Simulation summary

FeSiAs (space group F-43m, No. 216) was studied in DFT-PBE (remark: doubtful), where its average DOS within approximately ±0.4 eV of the Fermi level equals 0.721 states/eV per atom.
Within DFT-PBE, a Ta_W center in WMo3N4 (space group P-3m1, No. 164) (sublattice concentration 1/4) is found to have an average DOS within approximately ±0.4 eV of the Fermi level of 0.373 states/eV per atom.